Pb2HfSnO6 (I4mm, no. 107), lattice parameters set to Pb2HfTiO6 values / DFT (PBEsol) / lowest optical phonon at the zone centre (negative if imaginary): -136.4 cm⁻¹ / mean electronic relative permittivity: 6.056 / long-wavelength refractive index (mean over directions): 2.461 / birefringence (extraordinary less ordinary index): -0.064